Relaxed structures from a DFT study of an ordered monolayer of the thiol C18H38S (R-SH → RS* + ½ H2, R = octadecyl) on bare θ-TaN(0001), ending in Ta

They can include metastable forms, forms that only their symmetry keeps from distorting, and reference structures, such as a clean host or a free molecule. Many lattices were held, and may come from another functional. Learned potentials proposed many of the starting structures, and made any amorphous part.

A slab (36 C, 74 H, 15 N, 2 S and 20 Ta atoms), relaxed in rev-vdW-DF2 with the first 15 atoms held:
147
Lattice="-7.6124 1.465 0 -2.5375 -4.395 0 0 0 54" pbc="T T F"
Ta -5.075 -2.93 1
Ta -7.612 -1.465 1
Ta -2.538 -1.465 1
Ta -5.075 0 1
Ta 0 0 1
N -6.767 -2.93 2.44
N -1.692 -2.93 2.44
N -4.229 -1.465 2.44
N -6.767 0 2.44
N -1.692 0 2.44
Ta -5.075 -2.93 3.88
Ta -7.612 -1.465 3.88
Ta -2.538 -1.465 3.88
Ta -5.075 0 3.88
Ta 0 0 3.88
N -6.764 -2.931 5.336
N -1.693 -2.928 5.327
N -4.231 -1.467 5.334
N -6.765 0 5.328
N -1.693 0.003 5.336
Ta -2.538 -4.394 6.774
Ta -5.076 -2.932 6.799
Ta -7.612 -1.465 6.772
Ta -2.539 -1.461 6.781
Ta -5.072 0 6.783
N -6.77 -2.932 8.23
N -1.704 -2.92 8.188
N -4.219 -1.466 8.224
N -6.759 -0.002 8.189
N -1.684 -0.004 8.246
Ta -7.65 -1.408 9.645
Ta -10.099 -2.931 9.658
Ta -5.096 -2.899 9.74
Ta -2.546 -1.49 9.655
Ta -5.095 -0.042 9.679
S -6.991 -2.852 11.442
S -1.414 0.23 11.599
H -1.846 -2.134 12.204
H -3.305 -1.115 12.451
C -2.215 -1.172 12.613
C -6.686 -2.603 13.259
H -5.603 -2.732 13.419
H -6.959 -1.55 13.438
H -4.705 -0.215 13.794
H -6.053 0.922 13.753
C -1.856 -1.035 14.088
C -4.994 0.817 14.059
H -0.757 -1.087 14.218
H -2.162 -0.041 14.465
H -2.155 -3.119 14.601
H -3.619 -2.145 14.662
C -2.541 -2.131 14.915
C -7.4 -3.377 15.57
H -6.331 -3.393 15.857
H -7.774 -2.375 15.85
H -5.234 -1.052 16.065
H -6.682 -0.042 16.062
C -2.39 -1.968 16.428
C -5.614 -0.054 16.357
H -1.317 -1.972 16.703
H -2.772 -0.975 16.732
H -2.732 -4.048 16.922
H -4.191 -3.058 16.919
C -3.123 -3.055 17.216
C -5.503 0.105 17.872
H -4.433 0.112 18.162
H -5.901 1.093 18.172
H -5.827 -1.981 18.342
H -7.296 -1.004 18.346
C -6.229 -0.995 18.643
C -3.026 -2.899 18.734
H -1.96 -2.894 19.036
H -3.423 -1.909 19.029
H -0.831 -0.588 19.204
H -2.294 0.399 19.203
C -3.765 -3.994 19.504
C -6.128 -0.845 20.159
H -5.06 -0.839 20.457
H -6.527 0.142 20.461
H -6.461 -2.932 20.624
H -7.926 -1.95 20.624
C -6.86 -1.944 20.925
C -3.671 -3.849 21.024
H -2.606 -3.847 21.327
H -4.068 -2.861 21.326
H -1.474 -1.542 21.485
H -2.938 -0.556 21.486
C -1.872 -0.554 21.788
C -6.764 -1.795 22.441
H -5.697 -1.791 22.742
H -7.162 -0.807 22.742
H -8.566 -2.896 22.904
H -4.565 0.514 22.908
C -7.5 -2.892 23.206
C -1.78 -0.412 23.308
H -4.715 -3.82 23.611
H -0.714 -0.409 23.611
H -2.117 -2.501 23.77
H -3.583 -1.519 23.768
C -2.517 -1.513 24.072
C -7.404 -2.741 24.723
H -6.338 -2.738 25.024
H -7.801 -1.752 25.021
H -5.209 -0.431 25.196
H -6.671 0.557 25.191
C -5.604 0.56 25.491
C -2.426 -1.369 25.591
H -1.36 -1.369 25.896
H -2.819 -0.378 25.891
H -2.775 -3.454 26.059
H -4.235 -2.462 26.055
C -3.169 -2.463 26.358
C -5.505 0.719 27.006
H -8.434 -2.683 27.299
H -4.438 0.721 27.304
H -5.856 -1.36 27.501
H -7.313 -0.364 27.496
C -6.244 -0.365 27.788
C -3.076 -2.314 27.877
H -2.011 -2.324 28.181
H -3.462 -1.32 28.173
H -4.895 -3.39 28.34
H -0.907 0 28.345
C -3.829 -3.401 28.644
C -6.133 -0.186 29.301
H -5.063 -0.2 29.591
H -6.502 0.82 29.579
H -6.527 -2.249 29.832
H -7.959 -1.218 29.822
C -6.888 -1.24 30.107
C -3.739 -3.259 30.164
H -2.676 -3.284 30.473
H -4.115 -2.263 30.466
H -1.597 -0.941 30.607
H -3.034 0.081 30.607
C -1.972 0.051 30.918
C -6.763 -1.044 31.618
H -5.698 -1.124 31.907
H -7.066 -0.013 31.874
H -7.32 -3.076 32.187
H -8.671 -1.92 32.199
C -7.597 -2.036 32.424
C -1.882 0.184 32.438
H -4.825 -3.244 32.779
H -0.836 0.127 32.782
H -2.444 -0.614 32.948
H -7.468 -1.893 33.509

A slab (36 C, 74 H, 15 N, 2 S and 20 Ta atoms), relaxed in rev-vdW-DF2 with the first 15 atoms held:
147
Lattice="-7.6124 1.465 0 -2.5375 -4.395 0 0 0 54" pbc="T T F"
Ta -5.075 -2.93 1
Ta -7.612 -1.465 1
Ta -2.538 -1.465 1
Ta -5.075 0 1
Ta 0 0 1
N -6.767 -2.93 2.44
N -1.692 -2.93 2.44
N -4.229 -1.465 2.44
N -6.767 0 2.44
N -1.692 0 2.44
Ta -5.075 -2.93 3.88
Ta -7.612 -1.465 3.88
Ta -2.538 -1.465 3.88
Ta -5.075 0 3.88
Ta 0 0 3.88
N -6.762 -2.931 5.334
N -1.692 -2.929 5.332
N -4.231 -1.468 5.333
N -6.766 0.001 5.327
N -1.693 0.001 5.336
Ta -2.539 -4.394 6.78
Ta -5.077 -2.932 6.797
Ta -7.612 -1.466 6.775
Ta -2.537 -1.463 6.787
Ta -5.073 -0.004 6.778
N -6.77 -2.93 8.218
N -1.699 -2.922 8.206
N -4.222 -1.469 8.217
N -6.767 0.006 8.182
N -1.69 -0.006 8.236
Ta -5.088 0.01 9.638
Ta -5.035 -2.934 9.741
Ta -2.558 -1.513 9.684
Ta -7.62 -1.398 9.662
Ta -7.609 1.444 9.675
S -6.9 -2.9 11.431
S -3.344 -3.243 11.703
H -2.624 -0.885 12.17
H -1.292 -2.061 12.379
C -2.358 -1.881 12.593
H -8.443 -3.211 13.219
C -7.339 -3.179 13.207
H -4.408 0.222 13.472
H -7.146 -1.095 13.707
H -5.663 -2.034 13.885
C -6.754 -2.068 14.057
C -2.644 -1.909 14.092
H -3.728 -1.804 14.281
H -2.362 -2.902 14.492
H -2.221 0.182 14.471
H -0.811 -0.861 14.585
C -1.887 -0.805 14.842
C -7.031 -2.245 15.549
H -8.124 -2.257 15.733
H -6.655 -3.23 15.884
H -5.294 -1.116 16.141
H -6.771 -0.158 16.052
C -6.377 -1.14 16.374
C -2.056 -0.876 16.362
H -3.134 -0.861 16.615
H -1.679 -1.849 16.73
H -2.815 -4.128 16.843
H -4.29 -3.164 16.766
C -1.353 0.258 17.112
C -6.557 -1.294 17.881
H -7.637 -1.319 18.128
H -6.153 -2.273 18.205
H -6.282 0.801 18.339
H -4.801 -0.152 18.403
C -1.493 0.159 18.633
C -5.877 -0.176 18.665
H -2.568 0.144 18.901
H -1.09 -0.813 18.976
H -2.264 -3.082 19.123
H -3.749 -2.13 19.061
C -3.339 -3.103 19.394
C -6.023 -0.308 20.178
H -7.098 -0.332 20.446
H -5.613 -1.282 20.506
H -8.284 -2.603 20.618
H -6.798 -3.552 20.67
C -3.474 -3.22 20.915
C -5.335 0.818 20.945
H -3.065 -4.193 21.246
H -4.548 -3.242 21.187
H -1.71 -2.065 21.409
H -3.198 -1.117 21.358
C -2.784 -2.091 21.683
C -5.466 0.691 22.46
H -6.539 0.666 22.736
H -5.054 -0.284 22.785
H -6.238 -2.556 22.943
H -7.722 -1.604 22.9
C -7.31 -2.58 23.223
C -2.913 -2.219 23.203
H -2.503 -3.194 23.526
H -3.986 -2.243 23.479
H -1.146 -1.07 23.696
H -2.631 -0.119 23.655
C -2.219 -1.096 23.975
C -7.435 -2.711 24.739
H -8.507 -2.733 25.019
H -4.487 0.707 25.059
H -5.663 -1.57 25.222
H -7.144 -0.613 25.186
C -6.734 -1.591 25.504
C -2.343 -1.228 25.494
H -1.937 -2.207 25.812
H -3.414 -1.246 25.775
H -4.583 -3.527 25.947
H -0.566 -0.092 25.982
C -1.638 -0.111 26.265
C -6.858 -1.729 27.02
H -6.451 -2.709 27.335
H -7.93 -1.748 27.3
H -5.08 -0.599 27.513
H -6.557 0.366 27.483
C -6.152 -0.617 27.793
C -1.756 -0.242 27.785
H -1.356 -1.223 28.102
H -2.827 -0.252 28.07
H -3.982 -2.542 28.228
H -2.508 -3.511 28.256
C -3.577 -3.522 28.547
C -6.278 -0.769 29.308
H -5.885 -1.758 29.61
H -7.351 -0.779 29.586
H -8.48 -3.079 29.797
H -4.486 0.322 29.826
C -3.681 -3.642 30.069
C -5.56 0.322 30.099
H -4.748 -3.64 30.367
H -0.745 -0.227 30.392
H -1.883 -2.527 30.506
H -3.348 -1.547 30.478
C -2.947 -2.523 30.81
C -5.698 0.155 31.613
H -5.373 -0.861 31.895
H -6.768 0.214 31.888
H -7.74 -2.181 32.149
H -6.359 -3.299 32.188
C -3.044 -2.63 32.331
C -7.436 -3.209 32.406
H -2.612 -3.577 32.693
H -4.093 -2.598 32.669
H -2.509 -1.806 32.83
H -7.567 -3.337 33.492

A slab (36 C, 74 H, 15 N, 2 S and 20 Ta atoms), relaxed in rev-vdW-DF2 with the first 15 atoms held:
147
Lattice="-7.6124 1.465 0 -2.5375 -4.395 0 0 0 54" pbc="T T F"
Ta -5.075 -2.93 1
Ta -7.612 -1.465 1
Ta -2.538 -1.465 1
Ta -5.075 0 1
Ta 0 0 1
N -6.767 -2.93 2.44
N -1.692 -2.93 2.44
N -4.229 -1.465 2.44
N -6.767 0 2.44
N -1.692 0 2.44
Ta -5.075 -2.93 3.88
Ta -7.612 -1.465 3.88
Ta -2.538 -1.465 3.88
Ta -5.075 0 3.88
Ta 0 0 3.88
N -6.77 -2.928 5.336
N -9.301 -1.466 5.336
N -4.23 -1.464 5.328
N -6.77 -0.002 5.334
N -1.69 -0.001 5.329
Ta -10.147 -2.929 6.785
Ta -5.076 -2.928 6.776
Ta -7.615 -1.467 6.8
Ta -2.535 -1.466 6.774
Ta -5.077 0.002 6.78
N -6.756 -2.937 8.241
N -1.695 -2.928 8.241
N -4.228 -1.457 8.182
N -6.771 0 8.216
N -1.682 -0.002 8.194
Ta -5.042 -2.921 9.64
Ta -7.618 -1.432 9.74
Ta -2.557 -1.402 9.658
Ta -5.093 -0.058 9.66
Ta -7.635 1.419 9.684
S -6.784 -3.061 11.45
S -2.003 -2.852 11.516
H -4.728 -3.522 12.726
C -5.769 -3.325 13.026
H -7.721 -1.169 13.066
C -8.809 -1.117 13.204
H -3.677 -1.022 13.238
H -1.475 -1.547 13.459
H -5.829 -2.366 13.563
C -3.871 -0.08 13.785
H -4.969 0.045 13.773
H -6.592 1.24 13.811
H -2.848 -3.535 14.195
C -9.356 -2.139 14.185
C -3.409 -0.176 15.239
H -2.315 -0.34 15.289
H -3.847 -2.269 15.596
H -7.725 -2.056 15.625
C -8.829 -1.974 15.617
H -6.129 -3.603 15.744
H -5.224 -1.191 15.819
H -1.448 -2.421 15.983
C -4.134 -1.283 16.003
H -6.6 0.37 16.235
H -0.393 -0.054 16.451
C -9.441 -3.012 16.563
C -3.884 -1.247 17.507
H -2.796 -1.313 17.707
H -4.251 -3.343 17.911
H -4.202 -0.265 17.906
C -9.102 -2.836 18.045
H -5.688 -2.325 18.008
H -8.003 -2.851 18.188
C -4.609 -2.357 18.262
H -9.436 -1.837 18.386
H -6.834 -0.515 18.597
H -0.69 -1.01 18.693
C -7.215 0.476 18.91
C -4.447 -2.262 19.777
H -3.369 -2.275 20.033
H -4.825 -1.282 20.126
H -2.232 0.035 20.197
H -6.235 -3.378 20.251
C -7.021 0.639 20.419
C -5.162 -3.38 20.529
H -9.948 -2.772 20.74
H -5.939 0.652 20.659
H -7.303 -1.452 20.902
H -1.171 -1.96 20.952
C -7.708 -0.471 21.219
C -5.033 -3.266 22.046
H -3.96 -3.255 22.324
H -5.436 -2.29 22.379
H -2.796 -0.972 22.466
H -4.273 -0.008 22.516
C -7.573 -0.336 22.737
C -3.201 0.004 22.797
H -6.5 -0.317 23.013
H -7.98 0.641 23.059
H -1.733 -2.945 23.224
H -7.863 -2.435 23.179
C -8.273 -1.46 23.505
C -3.077 0.12 24.315
H -6.022 -3.301 24.645
H -2.005 0.136 24.595
H -3.369 -1.982 24.741
H -4.85 -1.024 24.783
C -8.153 -1.34 25.025
C -3.779 -1.007 25.067
H -7.083 -1.323 25.309
H -8.563 -0.366 25.353
H -2.315 -3.952 25.501
H -5.908 0.952 25.456
C -8.856 -2.468 25.783
C -3.66 -0.885 26.585
H -2.589 -0.864 26.868
H -4.072 0.089 26.91
H -3.949 -2.986 27.017
H -5.431 -2.031 27.059
C -8.736 -2.35 27.303
C -4.36 -2.011 27.342
H -7.665 -2.332 27.586
H -9.144 -1.374 27.63
H -6.49 -0.055 27.744
H -0.36 -0.564 27.787
C -6.9 0.921 28.066
C -4.238 -1.885 28.859
H -3.166 -1.862 29.138
H -4.649 -0.909 29.181
H -4.528 -3.984 29.299
H -6.008 -3.027 29.342
C -4.936 -3.007 29.621
C -6.775 1.052 29.585
H -9.716 -2.364 29.903
H -5.702 1.071 29.861
H -7.068 -1.043 30.048
H -0.935 -1.548 30.091
C -7.473 -0.062 30.363
C -4.812 -2.879 31.139
H -3.741 -2.86 31.414
H -5.219 -1.903 31.457
H -2.572 -0.592 31.609
H -4.056 0.375 31.653
C -7.338 0.081 31.88
C -2.98 0.391 31.891
H -6.266 0.102 32.149
H -7.741 1.062 32.191
H -1.504 -2.519 32.44
H -7.627 -2.019 32.394
C -8.036 -1.032 32.659
H -2.879 0.499 32.982
H -7.919 -0.9 33.745

A slab (18 C, 37 H, 9 N, 1 S and 12 Ta atoms), relaxed in rev-vdW-DF2 with the first 9 atoms held:
77
Lattice="2.5375 4.395 0 -5.0749 0 0 0 0 54" pbc="T T F"
Ta 0 0 1
Ta -2.538 1.465 1
Ta 0 2.93 1
N -1.692 0 2.44
N 0.846 1.465 2.44
N -1.692 2.93 2.44
Ta 0 0 3.88
Ta -2.538 1.465 3.88
Ta 0 2.93 3.88
N 0.846 1.465 5.331
N -1.692 2.93 5.332
N 0.846 4.394 5.334
Ta -2.539 1.462 6.783
Ta 0.001 2.931 6.783
Ta 2.536 4.393 6.783
N 0.837 1.474 8.204
N -1.68 2.924 8.203
N 0.843 4.389 8.238
Ta -2.571 1.498 9.669
Ta -0.011 2.913 9.688
Ta -2.489 4.38 9.67
S -1.531 0.265 11.531
H -0.502 2.624 11.82
C 0.13 3.281 12.483
H -3.151 2.136 12.633
H -0.616 3.832 13.084
C 1.103 2.458 13.301
H 0.586 1.527 13.609
H 2.189 4.086 14.236
H -1.588 1.962 14.546
C 1.682 3.147 14.534
C -2.401 2.23 15.25
H 0.871 3.443 15.228
H -2.908 1.273 15.492
H -1.276 3.756 16.3
H -0.017 1.578 16.492
C -1.798 2.806 16.529
C -0.826 1.838 17.203
H -2.608 3.071 17.235
H -1.353 0.885 17.412
H 0.314 3.32 18.295
H -3.512 1.133 18.433
C -0.214 2.367 18.498
C 0.754 1.38 19.149
H -1.021 2.619 19.213
H 0.226 0.426 19.343
H -3.18 2.847 20.261
H -1.928 0.659 20.377
C -3.707 1.89 20.452
C -2.737 0.899 21.094
H 0.561 2.133 21.17
H -0.726 4.337 21.282
H -1.601 2.362 22.215
H -0.344 0.176 22.326
C -2.126 1.403 22.401
C -1.156 0.413 23.042
H -2.935 1.641 23.117
H 0.857 3.849 23.225
H -0.027 1.876 24.169
H -1.302 4.089 24.294
C -0.551 0.917 24.352
C -2.122 4.323 25
H -1.366 1.153 25.063
H -2.646 3.363 25.179
H -3.546 1.394 26.138
C -4.072 0.435 26.317
H 0.259 3.616 26.293
H 0.179 0.674 27.016
C -0.577 3.844 26.983
H -1.099 2.881 27.148
H -2.026 0.91 28.147
H 1.781 3.109 28.325
C -0.016 4.347 28.314
H -3.392 0.185 28.996
C 0.928 3.349 28.981
H 0.408 2.402 29.203
H 1.332 3.739 29.929

A slab (18 C, 37 H, 9 N, 1 S and 12 Ta atoms), relaxed in rev-vdW-DF2 with the first 9 atoms held:
77
Lattice="2.5375 4.395 0 -5.0749 0 0 0 0 54" pbc="T T F"
Ta 0 0 1
Ta -2.538 1.465 1
Ta 0 2.93 1
N -1.692 0 2.44
N 0.846 1.465 2.44
N -1.692 2.93 2.44
Ta 0 0 3.88
Ta -2.538 1.465 3.88
Ta 0 2.93 3.88
N -1.691 0 5.332
N -4.229 1.464 5.332
N -1.691 2.93 5.334
Ta -2.537 1.466 6.782
Ta 0 2.93 6.783
Ta -2.535 4.393 6.781
N -1.679 0.003 8.203
N 0.838 1.455 8.206
N -1.693 2.934 8.239
Ta -0.007 0.016 9.687
Ta -2.571 1.43 9.672
Ta 0.052 2.943 9.667
S -1.525 2.672 11.531
H -0.544 0.274 11.81
C -2.389 4.059 12.462
H -4.132 0.32 12.845
H 1.134 2.704 13.073
C 1.822 3.432 13.546
H -2.207 0.59 13.604
H -2.605 2.867 14.242
C -1.53 0.078 14.312
H -0.857 0.864 14.705
H -0.421 3.044 15.084
H -3.952 0.904 15.457
C 0.208 3.872 15.467
C -3.217 0.497 16.176
H 0.902 3.415 16.197
H -2.599 1.36 16.493
H -1.992 3.434 17.092
H -0.571 1.263 17.341
C -1.407 4.325 17.393
C 0.2 0.937 18.065
H -0.663 3.962 18.129
H 0.774 1.849 18.323
H 1.513 3.863 19.08
C -0.475 0.398 19.325
H -2.227 1.665 19.25
C -1.433 1.395 19.973
H -4.775 0.103 20.059
H -0.89 2.337 20.186
H -0.067 4.326 21.056
H -3.84 2.12 21.19
C -2.068 0.879 21.262
C -3.032 1.874 21.906
H -1.271 0.619 21.986
H -2.499 2.827 22.095
H -4.168 0.412 23.029
H -0.355 2.589 23.148
C -3.642 1.37 23.213
H -2.831 1.132 23.929
C 0.466 2.362 23.856
H 0.989 3.324 24.026
H -0.644 0.906 25.012
H -1.915 3.079 25.126
C -0.122 1.869 25.178
C -1.082 2.864 25.824
H 0.703 1.644 25.882
H -0.559 3.83 25.97
H -2.18 1.432 27.026
H 1.637 3.61 27.106
C -1.651 2.396 27.164
C -2.601 3.409 27.801
H -0.819 2.186 27.863
H -2.072 4.373 27.92
H -3.697 2.004 29.063
C -3.149 2.957 29.154
H 1.235 3.701 29.581
H -2.333 2.8 29.878

A slab (18 C, 37 H, 9 N, 1 S and 12 Ta atoms), relaxed in rev-vdW-DF2 with the first 9 atoms held:
77
Lattice="2.5375 4.395 0 -5.0749 0 0 0 0 54" pbc="T T F"
Ta 0 0 1
Ta -2.538 1.465 1
Ta 0 2.93 1
N -1.692 0 2.44
N 0.846 1.465 2.44
N -1.692 2.93 2.44
Ta 0 0 3.88
Ta -2.538 1.465 3.88
Ta 0 2.93 3.88
N -1.691 0 5.328
N 0.846 1.465 5.33
N -1.69 2.93 5.331
Ta -5.07 0.003 6.784
Ta -2.533 1.461 6.783
Ta -0.002 2.93 6.784
N 0.84 1.473 8.207
N -1.69 2.929 8.216
N 0.842 4.387 8.205
Ta -2.56 1.467 9.673
Ta 0.028 2.93 9.696
Ta 2.518 4.39 9.671
S -3.095 2.93 11.591
H -0.578 2.925 11.786
C 0.322 2.98 12.471
H 0.29 3.987 12.919
H 0.079 0.898 12.959
C 0.2 1.858 13.494
H -2.791 1.48 13.89
H -0.733 2.028 14.066
C -3.694 1.766 14.46
H -3.477 2.764 14.887
H -1.718 4.196 15.173
C -3.909 0.766 15.594
H -1.864 0.098 15.746
H 0.355 1.122 16.258
C -2.638 0.531 16.408
H -2.234 1.507 16.742
H -0.759 3.07 17.312
C -0.291 4.024 17.627
H 1.709 3.204 17.658
H -3.543 0.102 18.328
C 1.021 3.726 18.351
H -1.015 0.287 18.606
H 0.324 1.953 19.384
H -2.253 1.996 19.603
C 0.854 2.896 19.624
C -2.892 2.568 20.304
H 0.198 3.437 20.334
H -2.343 3.511 20.507
H -3.606 0.851 21.415
H -1.093 0.849 21.568
C -3.044 1.787 21.609
C -1.708 1.447 22.268
H -3.667 2.369 22.316
H -1.138 2.383 22.442
H 0.111 4.155 23.422
H -2.446 4.134 23.545
C -1.852 0.693 23.59
C -0.513 0.352 24.243
H -2.461 1.296 24.293
H 0.066 1.286 24.398
H 1.308 3.08 25.425
H -1.248 3.056 25.53
C 1.887 4.013 25.577
C -1.845 3.68 26.224
H -1.252 0.234 26.273
H -3.803 0.219 26.359
H -2.545 2.029 27.444
H -0.027 2.013 27.513
C -1.967 2.966 27.571
C -0.614 2.644 28.206
H -2.557 3.592 28.268
H -0.038 3.582 28.319
H -1.293 1.003 29.477
C -0.733 1.95 29.562
H 0.256 1.718 29.989
H -1.27 2.586 30.287

A slab (36 C, 74 H, 21 N, 2 S and 28 Ta atoms), relaxed in rev-vdW-DF2 with the first 21 atoms held:
161
Lattice="-10.1499 2.93 0 -2.5375 -4.395 0 0 0 54" pbc="T T F"
Ta -5.075 -2.93 1
Ta -7.612 -1.465 1
Ta -2.538 -1.465 1
Ta -10.15 0 1
Ta -5.075 0 1
Ta 0 0 1
Ta -7.612 1.465 1
N -6.767 -2.93 2.44
N -1.692 -2.93 2.44
N -9.304 -1.465 2.44
N -4.229 -1.465 2.44
N -6.767 0 2.44
N -1.692 0 2.44
N -9.304 1.465 2.44
Ta -5.075 -2.93 3.88
Ta -7.612 -1.465 3.88
Ta -2.538 -1.465 3.88
Ta -10.15 0 3.88
Ta -5.075 0 3.88
Ta 0 0 3.88
Ta -7.612 1.465 3.88
N -6.769 -2.93 5.33
N -9.304 -1.465 5.333
N -4.228 -1.464 5.33
N -11.841 -0.003 5.335
N -6.769 -0.001 5.335
N -1.69 -0.002 5.33
N -9.305 1.464 5.333
Ta -5.075 -2.93 6.775
Ta -7.613 -1.465 6.786
Ta -2.536 -1.467 6.782
Ta -10.151 -0.003 6.786
Ta -5.077 0 6.781
Ta 0 -0.001 6.785
Ta -7.613 1.462 6.785
N -6.764 -2.928 8.204
N -9.29 -1.471 8.213
N -4.23 -1.466 8.192
N -11.844 -0.011 8.238
N -6.774 -0.007 8.234
N -1.69 0.001 8.206
N -9.317 1.471 8.21
Ta -5.078 -2.942 9.636
Ta -7.611 -1.483 9.702
Ta -2.588 -1.421 9.679
Ta -10.108 -0.007 9.672
Ta -5.02 -0.015 9.676
Ta -0.015 -0.012 9.698
Ta -7.642 1.498 9.668
S -1.575 -2.682 11.527
S -6.63 0.238 11.527
H -7.506 -2.173 11.728
H -10.169 2.298 11.774
C -7.274 -1.298 12.418
C -12.501 -1.205 12.441
H -3.309 -3.773 12.841
H -5.218 -1.811 12.762
H -8.204 -1.01 12.927
H -10.526 -1.818 13.008
H -3.868 0.479 13.143
C -6.164 -1.779 13.343
H -9.47 0.626 13.346
C -11.513 -1.683 13.495
C -6.434 -3.157 13.949
H -6.017 -1.027 14.141
C -9.393 1.39 14.141
H -11.394 -0.894 14.261
H -4.921 1.203 14.371
H -10.409 1.482 14.571
H -4.396 -3.37 14.66
H -2.848 -1.26 14.737
H -7.389 0.905 14.788
C -5.426 -3.514 15.043
H -8.725 -1.205 15.018
C -8.411 0.931 15.219
C -3.038 -0.546 15.565
C -8.74 -0.438 15.816
H -5.531 -2.801 15.884
H -4.089 -0.718 15.875
H -8.375 1.685 16.029
H -9.777 -0.432 16.203
H -2.052 -3.001 16.439
H -1.061 -0.676 16.446
H -6.74 -0.79 16.566
C -2.112 -0.858 16.741
H -5.408 1.4 16.656
C -7.784 -0.854 16.934
C -2.254 -2.286 17.263
C -8.042 -2.259 17.477
H -3.307 -2.465 17.559
H -2.317 -0.146 17.565
H -9.091 -2.332 17.824
H -7.854 -0.121 17.762
H -11.459 -1.811 18.145
H -10.432 0.502 18.148
H -6.053 -2.537 18.287
H -4.645 -0.394 18.306
C -11.485 0.332 18.444
C -7.104 -2.648 18.62
C -11.641 -1.093 18.97
C -4.785 0.325 19.137
H -2.543 -4.187 19.278
H -1.535 -1.881 19.263
H -7.228 -1.931 19.455
H -5.838 0.209 19.46
H -9.661 -1.259 19.828
H -8.169 0.836 19.833
H -3.898 -2.188 19.976
H -2.803 0.087 19.976
C -10.712 -1.417 20.138
C -3.856 -0.047 20.293
C -8.338 1.553 20.662
C -4.053 -1.473 20.807
H -10.891 -0.699 20.962
H -9.389 1.397 20.979
H -5.105 -1.607 21.125
H -4.008 0.666 21.128
H -7.41 -0.928 21.526
H -6.352 1.365 21.498
H -3.145 -3.972 21.655
H -2.07 -1.685 21.651
C -7.401 1.217 21.82
C -3.123 -1.83 21.966
C -7.572 -0.205 22.351
C -3.305 -3.255 22.485
H -7.565 1.938 22.645
H -8.622 -0.353 22.675
H -4.355 -3.398 22.806
H -3.284 -1.115 22.798
H -6.675 -2.68 23.241
H -5.583 -0.402 23.174
H -11.468 -0.525 23.322
H -9.988 1.581 23.334
C -6.63 -0.534 23.508
C -2.368 -3.604 23.642
C -6.811 -1.946 24.061
C -10.157 2.296 24.162
H -6.779 0.201 24.322
H -7.855 -2.075 24.408
H -2.529 -2.887 24.472
H -1.058 -0.782 24.475
H -4.809 -2.15 24.859
H -3.342 -0.029 24.926
H -9.267 -0.189 25.027
H -8.175 2.082 25.012
C -5.853 -2.282 25.204
C -9.23 1.949 25.327
C -3.492 0.697 25.749
C -9.426 0.528 25.854
H -5.993 -1.556 26.027
H -4.538 0.563 26.081
H -10.479 0.399 26.165
H -9.388 2.67 26.153
H -4.026 -3.892 26.593
H -7.441 0.309 26.733
C -2.541 0.377 26.901
C -8.5 0.186 27.019
H -2.665 -0.658 27.257
H -8.637 -0.854 27.357
H -5.255 -3.345 27.757
H -8.687 0.848 27.881
